Crystal, Space group, System, Theory, Remark, Result
a-InGaZnO (In:Ga:Zn = 3:2:1), -, "O atom (bonded to 2 In and 1 Ga; 2.63 Å from the defect) at interstitial H (charge -1; as H on metal; nearest metals Ga at 1.6 Å, In at 2.5 Å, In at 2.7 Å, Ga at 3.2 Å and Ga at 3.3 Å)", r2SCAN, "not checked against measurements; a learned potential made the glass; usually not the lowest form at this charge; includes a lasting rearrangement of the glass; without the cell's charged background, about 0.2 eV higher per unit of positive charge; with the core hole its sign may differ", "ΔE_B(O 1s, initial state) with respect to the pristine-film O average 0.27 eV; O 1s binding energy shift in the initial-state approximation, relative to the same atom without the defect 0.17 eV"
the reaction MoNF3* → MoNF2* + F* on Mo/N-terminated β-Mo2N(001), -, -, harmonic transition-state theory on r2SCAN+rVV10//rev-vdW-DF2, the same calculation in rev-vdW-DF2 missed its lab check on barriers, "decadic logarithm of the forward rate coefficient in s⁻¹ at 200 °C 3.9; decadic logarithm of the forward rate coefficient in s⁻¹ at 300 °C 5.5; decadic logarithm of the forward rate coefficient in s⁻¹ at 400 °C 6.6; common logarithm of the rate constant of the back reaction in s⁻¹ per site, at 300 °C and unit coverages 10.1"
ZrN (zirconium nitride), Fm-3m, coherent (111) twin boundary with anions at the boundary plane, PBEsol on r2SCAN geometries, not checked against measurements, fault energy per unit area 1090 mJ/m²
the reaction Mo(CH2CHCH2)Cp(CO)2* → Mo(cyclo[CCHCHCHCH])(CH2CHCH2)(CO)2* + H* on Mo(110) precovered with 11.4 H per nm², -, 1.75 nm² cell, r2SCAN+rVV10//rev-vdW-DF2, the same calculation in rev-vdW-DF2 missed its lab check on clean surfaces' barriers; an adsorbed state may be short-lived, barrier height from the adsorbed reactant to the transition state 1.93 eV